Within r2SCAN, MoWPt₈ [P4/m] is found to have a volume of 15.2 Å³ per atom.
YTiAl₄ [F4̄3m] was studied in r2SCAN, where its λ equals 0.110 and its electron MFP at 300 K equals 15.02 nm.
Within LDA, Ca₄Zn₃HgAs₄ [P1] (remark: doubtful: it includes the strain energy of another functional's geometry) is found to have a formation energy referenced to the C2/m phases of CaZnAs and CaHgAs of -5.860 meV atom⁻¹.
Within PET-OMAD-S (machine-learned potential), B4PAsSb2 [R3m] is found to have a minimum optical phonon frequency ω_min at the Γ point (imaginary modes negative) of 74.95 cm-1.